Calculated properties

Al1 S3 Si1 (No. 162)
functional: rVV10
V/N: 20.0 Å³ per atom

Cd3 Mg1 Se1 Te3 (No. 25), -1% uniaxial strain along [010]
functional: DFT-PBEsol
E_strained − E_unstrained: 0.408 meV/atom
uniaxial normal stress (compression negative): -0.407 GPa

Ba4 Ca1 Se5 (No. 139)
functional: DFT-PBEsol
heat of formation: -2.02 eV atom⁻¹

Mo4 Nb2 W3 (No. 164), -1% biaxial strain in the (0001) plane
functional: DFT-r2SCAN
computed VBM–CBM gap: 0.00 eV